Crystal; Space group; System; Theory; Remark; Result
α-cristobalite SiO2(101) with 4.9 single silanols per nm²; -; "etch step (*NH)3SiF + HF(g) + HF(g) → (*NH)2SiF2 + *NH2 + HF(g) (HF breaking the Si-N back bond, with a second HF as the proton's relay; NH in place of three of the site's O neighbours), 1.63 nm² cell"; ωB97M-V//r2SCAN+rVV10; not checked against measurements; "reaction energy (from the separated reactants to the separated products) -0.46 eV; reaction energy (from the separated reactants to the separated products, at the best site found) -0.67 eV; reaction energy (from the separated reactants to the adsorbed products, before desorption) -0.92 eV"
non-crystalline In–Ga–Zn oxide with [In]:[Ga]:[Zn] = 10:1:1; -; "O atom (bonded to 2 In, 1 Ga and 1 Zn; 3.55 Å from the defect) at interstitial H (charge -1; as a hydroxyl; nearest metals In at 2.5 Å, In at 2.6 Å, In at 2.7 Å, In at 2.7 Å and In at 3.0 Å)"; r²SCAN; "such values missed their lab check; a learned potential made the glass; it may ionize in a larger cell; metals trap two of the electrons, and in HSE06 such forms are almost never as stable as charge +1; includes a lasting rearrangement of the glass"; "quadrupole coupling C_Q of ¹⁷O 2.17 MHz; field-gradient asymmetry η 0.76"
monoclinic HfO2; P21/c; Sn on Hf's site next to interstitial O, charge +1, spin 1/2, about C1 symmetry, nucleus: Hf with 8 O at 2.09 to 2.27 Å, 2.16 Å from the atom with the most spin; r2SCAN on HSE06 geometries; the isotropic part lacks core polarization; "isotropic ¹⁷⁷Hf hyperfine coupling a -15.4 MHz; axial ¹⁷⁷Hf hyperfine coupling b (A∥ = a + 2b) -0.47 MHz"
gas-phase ion-pair formation e⁻ + BMe3(PMe3) → BMe2(PMe3)⁺ + CH3⁻ + e⁻; -; -; ωB97M-V//ωB97X-D3(BJ); not checked against measurements; thermochemical threshold energy at 0 K 8.33 eV